| crystal | space group | case | method | remark | isotropic ²⁷Al HFCC [MHz] | ²⁷Al anisotropic hyperfine constant b (A∥ = a + 2b) [MHz] |
|---|---|---|---|---|---|---|
| θ-Al₂O₃ | C2/m, monoclinic | oxygen–aluminum divacancy (V_O–V_Al), charge +1, spin 1, on the Al site with 4 O at a mean 1.77 Å and the O site with 3 Al at a mean 1.83 Å, about C1 symmetry, nucleus: Al with 6 O at 1.82 to 1.95 Å, part of the defect, 3.57 Å from the atom with the most spin | HSE06 | the isotropic part lacks core polarization | -12.5 | 0.37 |
| wurtzite AlN | P6₃mc, hexagonal | P on the Al site (P_Al), charge -3, spin 1/2, about C1 symmetry, nucleus: Al with 4 N at 1.82 to 1.89 Å, 3.13 Å from the atom with the most spin | DD-PBE0 on HSE06 geometries | this charge is never the stable one; the isotropic part lacks core polarization | 41.9 | 2.60 |